Q: What does TASK give for an O vacancy near the interface of monoclinic HfO2(001) on amorphous SiO2 (0.5 Å into the monoclinic HfO2 from interface 2) (remark: one site in one model; the same calculation in HSE06 missed its lab check)?
A: The transition level above valence band of monoclinic HfO2 (0/-1) is 4.84 eV and the transition level above valence band of monoclinic HfO2 (-1/-2) is 5.47 eV.